Computed values

When tetragonal ordered Ga0.5Al0.5Sb (space group P-4m2, #115) is calculated with TPSS, the lowest optical-branch frequency at the BZ center (negative for an imaginary mode) is 67.51 cm⁻¹.

When trigonal ordered In0.5Ga0.5S (space group P-3m1, #164) is calculated with r2SCAN+rVV10, the lowest optical-branch frequency at the BZ center (negative for an imaginary mode) is 19.15 cm⁻¹.

We ran PET-OMat-S (machine-learned potential) on orthorhombic Co2ReNbP2 (space group Pmn21, #31) and found that its lowest optical-branch frequency at the BZ center (negative for an imaginary mode) is 102.2 cm⁻¹.

We ran PET-OMAD-S (machine-learned potential) on InB2AlN4 (space group P3m1) and found that its lowest optical-branch frequency at the BZ center (negative for an imaginary mode) is 59.11 cm⁻¹.

When 1T-platinum diselenide (space group P-3m1, #164) (shear strain of +0.75% between the [1-100] and [0001] directions) is calculated with PBE+D3(BJ), the lowest optical-branch frequency at the BZ center (negative for an imaginary mode) is 160.0 cm⁻¹.

When trigonal mercury sulfide (HgS) (space group P3221, #154) is calculated with GGA-PBE, the lowest optical-branch frequency at the BZ center (negative for an imaginary mode) is 33.95 cm⁻¹.

When Ce3Ga (space group Pm-3m) (at 1.5 GPa) is calculated with MACE-MPA-0 (machine-learned potential), the lowest optical-branch frequency at the BZ center (negative for an imaginary mode) is 20.62 cm⁻¹.

We ran PET-OMat-S (machine-learned potential) on Cr2CoGa (space group Fm-3m) and found that its lowest optical-branch frequency at the BZ center (negative for an imaginary mode) is 160.1 cm⁻¹.

We ran revPBE on trigonal AlYN2 (space group P3m1, #156) and found that its lowest optical-branch frequency at the BZ center (negative for an imaginary mode) is 170.1 cm⁻¹.

When hexagonal tungsten disilicide (space group P6222, #180) (+2.4% (0001) biaxial strain) is calculated with SevenNet-l3i5 (machine-learned potential), the lowest optical-branch frequency at the BZ center (negative for an imaginary mode) is 87.59 cm⁻¹.

When trigonal Ga4TeSeS2 (space group P3m1, #156) (-2% (0001) biaxial strain) is calculated with PBE+D3(BJ), the lowest optical-branch frequency at the BZ center (negative for an imaginary mode) is 20.92 cm⁻¹.

When trigonal Cd2AsCl (space group P3m1, #156) (-2.4% (0001) biaxial strain) is calculated with GGA-PBE, the lowest optical-branch frequency at the BZ center (negative for an imaginary mode) is 29.32 cm⁻¹.

When tetragonal Al2CuAgS4 (space group I-4, #82) is calculated with GGA-PBEsol, the lowest optical-branch frequency at the BZ center (negative for an imaginary mode) is 54.16 cm⁻¹.

When trigonal bismuth bromide (BiBr3) (space group P-31m, #162) is calculated with PBE+D3(BJ), the lowest optical-branch frequency at the BZ center (negative for an imaginary mode) is 33.47 cm⁻¹, the ⟨ε_∞⟩ is 4.944, the direction-averaged n(0) is 2.224 and the birefringence Δn (n_e − n_o) is -0.292.

When tetragonal ordered Sn0.5Ge0.25Si0.25 (space group P-4m2, #115) (at 4.5 gigapascals) is calculated with PBE+D3, the lowest optical-branch frequency at the BZ center (negative for an imaginary mode) is 44.21 cm⁻¹.

We ran PET-MAD-S 1.6 (machine-learned potential) on orthorhombic ordered AlP0.4As0.6 (space group Imm2, #44) and found that its lowest optical-branch frequency at the BZ center (negative for an imaginary mode) is 81.16 cm⁻¹.

We ran PET-OMat-S+D3(BJ) (machine-learned potential) on orthorhombic AlGaPSb (space group Pmm2, #25) (+1% (010) biaxial strain) and found that its lowest optical-branch frequency at the BZ center (negative for an imaginary mode) is 73.47 cm⁻¹.

When rhombohedral ordered Mg0.5Zn0.5Se (space group R3m, #160) is calculated with GGA-PBEsol, the lowest optical-branch frequency at the BZ center (negative for an imaginary mode) is 50.72 cm⁻¹ and the ⟨ε_∞⟩ is 6.037.

When zinc-blende manganese mononitride (-1% (110) biaxial strain) is calculated with r²SCAN, the lowest optical-branch frequency at the BZ center (negative for an imaginary mode) is 524.5 cm⁻¹.

When tetragonal TiZrSr2O6 (space group I4/m, #87) (uniaxial strain ε = +0.5% along [001]) is calculated with r²SCAN, the lowest optical-branch frequency at the BZ center (negative for an imaginary mode) is 18.16 cm⁻¹, the ⟨ε_∞⟩ is 4.845, the direction-averaged n(0) is 2.201 and the birefringence Δn (n_e − n_o) is 0.011.

We ran PBE+D3(BJ) on MgI2 (space group R-3m) (-1.5% biaxial strain in the (0001) plane) and found that its lowest optical-branch frequency at the BZ center (negative for an imaginary mode) is 65.71 cm⁻¹.

We ran GGA-PBE on tetragonal strontium carbide (space group I4/mmm, #139) and found that its lowest optical-branch frequency at the BZ center (negative for an imaginary mode) is 179.6 cm⁻¹.

When trigonal Ga2AlIn3As6 (space group P31m, #157) is calculated with PET-OMAD-S (machine-learned potential), the lowest optical-branch frequency at the BZ center (negative for an imaginary mode) is 46.09 cm⁻¹.

We ran GGA-PBEsol on trigonal Al2NP (space group P3m1, #156) (+2.4% (0001) biaxial strain) and found that its lowest optical-branch frequency at the BZ center (negative for an imaginary mode) is 146.2 cm⁻¹.